DFT results

Crystal; System; Functional; Wiberg bond order between the central B and the leaving N; Central B atomic charge (IAO) [e]; IAO partial charge of the leaving nitrogen atom [e]
the third transition state in the aqueous cleavage of the B-N bond of B(OH)2-NHB(NH2)2 (a cluster model of boron nitride) by HF2⁻; "3 further explicit waters, etchant at 1 mol/L, associative path; at this point: B-N breaks"; ωB97M-V/SMD//B3LYP-D4; 0.17; 0.99; -0.82